Computed values

Task: estimate the HSE06 result for BaMoWO6 [P-31c].
Answer: magnetic moment 0.22 μ_B/atom

Task: estimate the GGA-PBEsol result for Ni2AuAgSb4 [P2/m].
Answer: atomic volume 19.9 Å3/atom

Q: What does GGA-PBEsol give for BaCdAsF [P4/nmm] (on the lattice of BaCdSbF)?
A: The lowest zone-center optical phonon frequency (negative if imaginary) is 39.32 1/cm.

Q: What does GGA-PBEsol give for WV$_3$C$_2$N$_2$ [P$\bar{6}$m2]?
A: The atomic volume is 9.2 Å3/atom.

Q: What does PET-MAD-S 1.6 (machine-learned potential) give for CsHgTlCl$_6$ [P312] (uniaxially strained by +3% along [11$\bar{2}$0], zero transverse strain)?
A: The E$_{strain}$ is 2.540 meV atom⁻¹ and the uniaxial stress (tension positive) is 0.736 GPa.

Q: What does r²SCAN give for Hf6NO [R-3] (remark: without LO-TO splitting)?
A: The highest Γ-point phonon frequency is 535 1/cm.

Task: estimate the MN15-L result for Hf$_2$TiS$_5$Se [P3m1].
Answer: strong-absorption edge at α = 10 × 10⁴ cm⁻¹ 1.945 eV, reflectance R at λ = 589 nm 37.17 %, RI at 589 nm 3.945, extinction coefficient k at 589 nm 0.814, RI at 193 nm 2.236 and extinction coefficient k at 193 nm 1.443

Task: estimate the OFR2 result for Ag2InSbSe4 [Cmme].
Answer: mean density of states in a window of roughly ±0.4 eV centred on E$_F$ 0.241 states/eV per atom

Q: What does GGA-PBEsol give for Fe$_3$Si$_4$ [C2/m] (ferromagnetic configuration)?
A: The atomic volume is 12.4 Å3/atom.

Q: What does LDA give for ScIn3Se4Te2 [Cm] (remark: doubtful: it includes the strain energy of another functional's geometry)?
A: The ΔE$_f$ is -0.69 eV/atom.

Task: estimate the r²SCAN result for In3AlSb3P [P3m1].
Answer: ΔE$_f$ -0.23 eV/atom

Q: What does r²SCAN give for NaLi$_2$CrO$_4$ [I$\bar{4}$2m]?
A: The ΔE$_f$ is -2.14 eV/atom.

Q: What does GGA-PBEsol give for Fe$_3$MnNi$_{12}$ [P4/mmm]?
A: The mean density of states in a window of roughly ±0.4 eV centred on E$_F$ is 0.845 states/eV per atom, the spin polarisation near the Fermi level is -37.99 %, the G$_{VRH}$ is 110.4 GPa, the Young's modulus E in the Hill approximation is 283.9 GPa, the C$_{11}$ is 310.3 GPa and the C$_{12}$ is 173.2 GPa.

Q: What does WC give for HfCrIr$_6$ [P4/mmm] (using the HfCrPt$_6$ cell parameters)?
A: The magnetic moment is 0.07 μ_B/atom.

Q: What does HSE06+D3(BJ) give for C$_8$H$_6$I$_4$ [P$\bar{1}$] (at 1.5 gigapascals)?
A: The theoretical band-gap energy is 3.17 eV.

Task: estimate the r2SCAN+rVV10 result for OsPt$_4$Ni$_3$ [I4/mmm].
Answer: mean density of states in a window of roughly ±0.2 eV centred on E$_F$ 1.228 states/eV per atom, spin polarisation near the Fermi level -53.78 % and maximum site-projected spin moment 0.932 μ_B

Task: estimate the r²SCAN result for Hf$_3$AlC [Cmcm].
Answer: theoretical band-gap energy 0.00 eV

Q: What does G0W0+BSE give for lead metastannate (PbSnO$_3$) [R$\bar{3}$]?
A: The E$_b$^exc of the direct-exciton ground state is 0.521 eV, the E$_{opt}$ (first bright exciton) is 4.095 eV and the refractive index n at 589 nm with electron-hole interaction is 2.253.

Task: estimate the rev-vdW-DF2 result for Zr$_2$TiSn$_2$Se$_{10}$ [P3m1] (ε_[1$\bar{1}$00] = -1.6%, uniaxial).
Answer: E$_{strain}$ 2.033 meV atom⁻¹ and uniaxial stress (tension positive) -1.528 GPa

Q: What does MACE-MPA-0 (machine-learned potential) give for Y6As2P3Te [C2/m] (on the lattice of La6As2P3Te)?
A: The K$_0$ is 31 GPa.

Task: estimate the r2SCAN+rVV10 result for Ca$_4$Zr$_3$O$_{10}$ [I4/mmm].
Answer: m$_e$* 0.55 mₑ

Task: estimate the GGA-PBEsol result for Ta5W2 [C2/m].
Answer: atomic volume 17.0 Å3/atom

Task: estimate the r²SCAN result for CrNi$_6$P [P4/mmm].
Answer: crystal density 8.373 g/cm3, mean nearest-neighbor separation 2.438 Å, a 3.529 Å, c lattice constant 6.929 Å and average distance from the P site to its 12 nearest neighbors 2.444 Å

Task: estimate the BEEF-vdW result for Ni$_5$PdIn$_9$ [P31m] (remark: doubtful: it includes the strain energy of another functional's geometry).
Answer: ΔE$_f$ -0.16 eV/atom